With r²SCAN ΔSCF on r²SCAN+rVV10 geometries, we obtain for a C atom (in C4H14N3Ti; bonded to 3 H and N; one of 4 alike) of the adsorbed product of the step N-Ti(NMe2)3* + NH3 → N-Ti(NH2)(NMe2)2* + HNMe2 (earlier: Ti(NMe2)4 binds at N-H and loses NMe2 as HNMe2) on NH$_{2}$/NH-terminated β-Si$_{3}$N$_{4}$(0001) with 6.0 NH$_{2}$ nm⁻² and 6.0 NH nm⁻² (coverage 0.67 per nm²) (remark: not checked against measurements; the product may have lower forms) a core-level C 1s binding-energy shift (relative to C bonded to 3 H and N in gaseous Ti(NMe2)4, a mean over 8 such atoms) of -1.00 eV, an initial-state part of the C 1s shift (relative to C bonded to 3 H and N in gaseous Ti(NMe2)4, a mean over 8 such atoms) of -0.08 eV and a final-state (screening) part of the C 1s shift (relative to C bonded to 3 H and N in gaseous Ti(NMe2)4, a mean over 8 such atoms) of -0.92 eV.
Calculations on a Ga atom (bonded to 4 O at 1.80 to 1.86 Å) (the higher in coupling of 2 such) in In-Ga-Zn oxide (amorphous, 1:3:2 metal atomic ratio) (defect-free, quenched sample 6) with LAK on r²SCAN geometries (remark: such values missed their lab check; a learned potential made the glass) yield a quadrupole coupling C_Q of ⁷¹Ga of 7.5 MHz.
With r²SCAN+rVV10, we obtain for the etch step (*GeH)(*Si)2Si(OH) + H2O(g) → (*Si)2Si(OH)2 + *GeH2 (H2O breaking the Si-Ge dimer bond) on Si0.5Ge0.5(100)-(2×1), with one H on each dimer atom (at the Si that starts bonded to O at 1.66, Si at 2.35, Si at 2.36 and Ge at 2.47 Å, whose 2.47 Å bond breaks, 1.22 nm² cell) (remark: not checked against measurements; one random arrangement of the alloy) an adsorption energy before reaction (negative if bound) of -0.51 eV.
Calculations on the gas-phase dissociative ionization e⁻ + SnCl3(hfac) → SnCl3⁺ + hfac + 2 e⁻ (hfac: hexafluoroacetylacetonato) with B2GP-PLYP-D3(BJ)//ωB97X-D3(BJ) (remark: not checked against measurements) yield a thermochemical threshold energy at 0 K of 11.89 eV.
Calculations on an O atom (bonded to 3 Ga; 2.41 Å from the defect) at an O vacancy holding one H (charge -1; as H on metal; the missing O was bonded to 3 Ga; nearest metals Ga at 1.6 Å, Ga at 1.8 Å, Ga at 2.5 Å, Ga at 3.4 Å and Ga at 3.6 Å) in amorphous In-Ga oxide (In:Ga = 1:5) with LAK on r²SCAN geometries (remark: such values missed their lab check; a learned potential made the glass; metals trap two of the electrons, and in HSE06 such forms are almost never as stable as charge +1) yield a quadrupole coupling C_Q of ¹⁷O of 5.22 MHz.
With optB88-vdW//rev-vdW-DF2, we obtain for the reaction MoH(Cp)* → MoH* + (Cp)* on Mo/Si-terminated tetragonal MoSi2(110) (remark: this method puts whole depositions too far uphill) a reaction energy (each species adsorbed separately) of 2.24 eV.
Calculations on a single Au adatom at a triangular-microfacet step edge (B step) on the (0001) face of Mg with RPBE (remark: the same calculation in r2SCAN+rVV10 missed its lab check on barriers; the adatom is metastable, as it's lower once it enters or rearranges the surface) yield a hopping barrier on the upper terrace of 0.059 eV, a hopping barrier along the step's foot of 0.287 eV, a barrier for descending the step by a hop, from its upper edge of 0.215 eV, a Ehrlich-Schwoebel barrier by a hop (descent saddle less terrace saddle) of 0.039 eV, a barrier for descending the step by exchange, from its upper edge of 0.055 eV and a Ehrlich-Schwoebel barrier by exchange (descent saddle less terrace saddle) of -0.122 eV.
Calculations on Pd on the Ga site in zinc-blende gallium(III) arsenide (net spin 2 μB at charge +1 and 3 μB at charge 0) with DD-r²SCAN (remark: the spin is unsure; such barriers missed their lab check, and real ones can be far lower) yield a Marcus capture barrier (hole capture at charge 0) of 0.02 eV.